Calculated properties

- Li4SrSb2 [R-3m, rhombohedral]: DFT (r2SCAN) me* 0.38 m_0
- BeAg2HfTe3Se [P1]: hybrid DFT (HSE06) me* 0.60 m_0
- Al5P2Sb3 [I-4m2]: DFT (r2SCAN) me* 0.25 m_0
- InGa2Te2Se [Cm, monoclinic]: r2SCAN+rVV10 me* 0.21 m_0